formula; space group; theory; result
Sc2Cr3Si4; Pnma; DFT-PBEsol; volume 13.7 Å3/atom
NaAlSi2S6; Cc; DFT (r2SCAN); calculated VBM–CBM gap 3.27 eV
Li2CaZrSe4; C2; DD-r2SCANH with spin-orbit coupling; calculated VBM–CBM gap 2.44 eV
Lu2Au3Hg; P4mm; PBEsol with the coupling to phonons; Sommerfeld constant γ 3.67 mJ/(mol K²)
Rh4Cd3Sn; Im-3m; r2SCAN, from the Fermi surface; mean free-carrier plasma frequency ω_pl 4.60 eV
Li2MgCl4; Pna21; DFT (r2SCAN); formation energy from the elements -2.06 eV atom⁻¹
Li2PbSn2; P4/mmm; DFT (r2SCAN); volume 22.9 Å3/atom
ScCuH; P4/nmm; DFT (r2SCAN); "phonon-limited resistivity at 300 K along the most conductive direction (r2SCAN) 14.85 μΩ cm; resistivity anisotropy ρ_max/ρ_min (r2SCAN) 1.22; electrical resistivity due to phonon scattering at 77 K, calculated with Ziman's formula and the r2SCAN functional 2.25 μΩ cm; temperature coefficient of the phonon-limited resistivity at 300 K in r2SCAN 0.384 % per K; Drude momentum relaxation time at T = 300 K calculated with r²SCAN 14.3 fs; r2SCAN plasma frequency 4.65 eV"
Rb2CuVS4; Fddd; r2SCAN+rVV10; calculated VBM–CBM gap 1.45 eV
KNb3S6; P-3m1; DFT (r2SCAN); volume 24.2 Å3/atom
SmPaC2; R-3m; PBEsol, at 300 K with vibrations; V(300 K) from PBEsol including phonons 16.86 Å3/atom
In2TaMoS4; P-6m2; DFT (r2SCAN); "flat-surface absorptance averaged over the solar spectrum 52 %; quasi-static Q_LSPR (−ε_1/ε_2) at 633 nm 0.00; reflectivity at 633 nm 36 %; luminous transmittance in daylight (10 nm film) 42 %"
monoclinic NaSbS2; -; DFT (r2SCAN); formation energy from the elements -0.81 eV atom⁻¹
CdGa2Ge2Te2I2; P-3m1; r2SCAN+D4; volume 30.6 Å3/atom
RbCN; Pmmn; DFT (r2SCAN); calculated smallest direct gap 5.92 eV
laurionite-type Pb(OH)I; -; r2SCAN+rVV10; total magnetic moment per atom 0.00 μB per atom
NdRu2B2; Fddd; DFT (r2SCAN); "crystal density 8.26 g/cm^3; energy above the lowest-energy combination of other phases -61 meV per atom; Fermi-level density of states 0.38 per eV per atom"
Lu2RuIn; P4/mmm; DFT-PBEsol; "Allen–Dynes logarithmic average frequency 11.1 meV; λ⟨ω²⟩ 39 meV²"
Sc4Ir7Si6; Im-3m; DFT (r2SCAN); formation energy from the elements -1.13 eV atom⁻¹
PbHfO3; Ima2; DFT (r2SCAN); "crystal density 10.16 g/cm^3; energy above the lowest-energy combination of other phases 20 meV per atom; cohesive energy of the solid 6.30 eV atom⁻¹"
ZnInGaO4; R3m; r2SCAN+rVV10; "wavenumber of the softest optical phonon 89 cm-1; highest Γ-point phonon frequency including LO–TO splitting 671 cm-1; total hyperbolic bandwidth 248 cm-1"
Sr2LuSbO6; P21/c; a calculation of effective masses (r2SCAN on HSE06's structure, without spin-orbit coupling); "hole effective mass in the lightest direction 1.69 m0; m_h* along the heaviest direction 3.68 m0; VB1–VB2 splitting at the VBM 0.05 eV; minimum energy separation to the next conduction band for states near the CBM 0.42 eV; minimum splitting between the top two valence bands near the VBM 0.00 eV; absolute CBM offset between spin channels 0.00 eV"
NaInO2; R-3m; r2SCAN+rVV10; "m_h* along the heaviest direction 11.55 m0; VB1–VB2 splitting at the VBM 0.00 eV; minimum energy separation to the next conduction band for states near the CBM 3.88 eV; minimum splitting between the top two valence bands near the VBM 0.00 eV"
YTeCl; P21/m; r2SCAN+D4; static dielectric constant 8.9